Crystal, Space group, Method, Result
AgCuHgSnTe4, #82, r2SCAN+rVV10, ΔEf -0.15 eV per atom
Tl2CeAg2S4, C2/m, r2SCAN+rVV10, K/μ 2.51; longitudinal speed of sound 3.22 km/s; transverse speed of sound 1.64 km/s; mean sound speed 1.84 km/s; θ_Debye 190 K; amorphous limit of the lattice thermal conductivity 0.43 W m-1 K-1
Ir2AuBe3, #123, DFT (r2SCAN), average Ir Bader charge -2.03 e; average Au Bader charge -0.82 e; average Be Bader charge 1.62 e
Zr2Co, #62, DFT (r2SCAN), mean interband ε″ (800–2500 nm) 34
C5H5N3OS, P21/c, r2SCAN+rVV10, average C Bader charge 0.53 e; average H Bader charge 0.28 e; average O Bader charge -1.24 e; average N Bader charge -1.00 e; average S Bader charge 0.18 e
CaScAu4Ga2, #166, DFT (r2SCAN), ΔEf -0.59 eV per atom
Ba8Fe8O21, P1, r2SCAN+U, K/μ 2.00; longitudinal speed of sound 5.39 km/s; transverse speed of sound 2.95 km/s; mean sound speed 3.29 km/s; θ_Debye 403 K; amorphous limit of the lattice thermal conductivity 1.1 W m-1 K-1
BaSr(SeO3)2, R-3, hybrid DFT (HSE06), theoretical smallest valence-to-conduction band separation at the same k-point 5.95 eV; theoretical band gap with SOC 5.65 eV
AgAuTe, #12, r2SCAN+rVV10, elastic constant C46 -3.9 GPa
Ta2Ir2InSb, #122, DFT (r2SCAN), average Ta Bader charge 1.50 e; average Ir Bader charge -1.80 e; average In Bader charge 0.37 e; average Sb Bader charge 0.23 e
Ba2ScPd3Sb4, #115, r2SCAN+rVV10, reflectance dip wavelength 630 nm; reflectance at the dip 36 %
NdTiGe, #129, DFT (r2SCAN), Fermi-level density of states 0.73 per eV per atom